Computed values

DLPNO-CCSD(T)/CBS//B3LYP-D4 plus ωB97M-V/SMD solvation predicts that the reaction in which ClO⁻ in water oxidizes the silicon–silicon bond of the Si model cluster SiH2F-SiH3 (3 further explicit waters, etchant at 1 mol/L, multistep oxidation) (remark: this method missed its lab check; no saddle was found, so a constrained structure stands in for it) has a first transition-state free energy referenced to the reactants at infinite separation (silicon–oxygen bond formation, 25 °C) of 44.6 kJ mol⁻¹.
RPBE-D3//r²SCAN+rVV10 predicts that CF4 adsorbed on α-cristobalite SiO2(101) with 4.9 F per nm² (coverage 0.61 per nm², intact) (remark: not checked against measurements) has an adsorption energy (negative if bound) of -0.12 eV.
DD-PBE0 on HSE06 geometries predicts that C_{O}-F_{O} in m-ZrO2 (charge 0, spin 1/2, on the O site with 4 Zr at a mean 2.21 Å and the O site with 3 Zr at a mean 2.09 Å, about C1 symmetry, nucleus: Zr with 5 O at 2.03 to 2.30 Å, 1 C at 2.20 Å and 1 F at 2.35 Å, 2.2 Å from the atom with the most spin) (remark: this charge is never the stable one; the isotropic part is numerically unsure by about 3 MHz; the isotropic part lacks core polarization) has an isotropic component of the ⁹¹Zr hyperfine tensor of -26.4 MHz.
r²SCAN+rVV10//rev-vdW-DF2 predicts that the reaction Mo(CH2CHCH2)Cp(CO)2* → MoCp(CO)2* + CH2CHCH2* on Mo(110) precovered with 11.4 O per nm² (1.75 nm² cell) (remark: the same calculation in rev-vdW-DF2 missed its lab check on clean surfaces' barriers; the layer has a lower arrangement that the search missed; the layer rearranges into a higher form than its reference, and a lower one may exist) has an E_TS − E(gas-phase reactant) of -1.80 eV.
HSE06 on r²SCAN geometries gives 4H-SiC:V (P63mc, [V] = 1.3×10²¹ cm⁻³, 2.78% of Si sites) (periodic array of neutral dopants, site beside 4 C (quasi-cubic), at the undoped r2SCAN lattice, site symmetry m, no spin-orbit coupling) (remark: not checked against measurements; another form is close in energy, and other methods may prefer it) a total magnetic moment per dopant of 1 μ_B, a local magnetic moment of V of 1.00 μ_B and a magnetic moment on the ligands of V of -0.09 μ_B.
GGA-PBEsol gives RuSi [Pm-3m] (in uniaxial strain normal to (100), lateral lattice held) (remark: past the first instability in r2SCAN) a true axial stress σ_t under 12% tensile strain of 37.9 GPa, a true axial stress σ_t under 15% tensile strain of 39.9 GPa, a true axial stress σ_t under 18% tensile strain of 41.6 GPa, a true axial stress σ_t under 21% tensile strain of 43.1 GPa, a true axial stress σ_t under 24% tensile strain of 44.4 GPa and a true axial stress σ_t under 27% tensile strain of 45.6 GPa.
PBEsol on rescaled r²SCAN geometries gives the C_i-H_i defect pair in Ru [P63/mmc, hexagonal] (96-site supercell, 2.74 Å apart, sharing 2 host neighbours, C beside 6 Ru, H beside 6 Ru) (remark: not checked against measurements) an E_b (positive if bound) of -0.059 eV.
GGA-PBEsol gives an ordered alloy with nitrogen at a site fraction x = 1/8 on the phosphorus sublattice of InP [F-43m, cubic] (neutral In8P7N cell of symmetry F-43m) an average cell edge a reduced to the host unit cell of 5.768 Å.
PBEsol on HSE06 geometries gives W_{Hf}-V_{O} in ordered Hf0.5Zr0.5O2 [Pc, monoclinic] (polar orthorhombic phase, Hf and Zr in alternate (001) planes, charge 0, spin 1, on the O site with 2 Hf and 2 Zr at a mean 2.19 Å, about C1 symmetry, nucleus: Zr with 6 O at 2.07 to 2.21 Å, 3.33 Å from the atom with the most spin) (remark: hardly checked against measurements for such a metal; the isotropic part lacks core polarization) a ⁹¹Zr dipolar hyperfine term T (A∥ = a_iso + 2T) of 0.71 MHz.
harmonic transition-state theory on rev-vdW-DF2 predicts that the reaction Cu(P(CH3)3)(Cp)* → Cu(P(CH3)3)* + (Cp)* on Al-terminated θ-CuAl2(001) precovered with 2.7 CH3CH(CH2)CH3 per nm² (1.83 nm² cell) (remark: this method missed its lab check on clean surfaces' barriers; the saddle has no imaginary mode on a rigid slab; the surface itself rearranges; the layer rearranges into a higher form than its reference, and a lower one may exist; the search may have missed a lower arrangement of the layer; may be too fast, as any rise to the separated fragments isn't counted) has a log10 of the reactive sticking coefficient at 300 °C, neglecting site blocking by the layer of 0.0.
RPBE//r²SCAN+rVV10 gives the reaction Co(acac)* + F* + Sn(acac)2(g) → Co(acac)2* + SnF(acac)(g) at a top Co atom (originally bonded to 5 F) on CoF2(110) facet (1.25 nm² cell) (remark: not checked against measurements; crowded by its periodic images; its electronic state is in doubt) a reaction energy of ligand uptake of 1.40 eV.
optB88-vdW on rev-vdW-DF2 geometries predicts that an ordered monolayer of the amine C18H39N (R-NH2 → RNH2*, R = octadecyl) on clean β-Ga2O3 (010) surface (2.91 molecules per nm², 2 per cell) (remark: not checked against measurements; the uncoated surface has a lower, rebuilt form; includes a rearrangement of the surface) has a reaction energy per molecule relative to the uncoated surface and gas-phase molecules (negative = favorable) of -3.72 eV.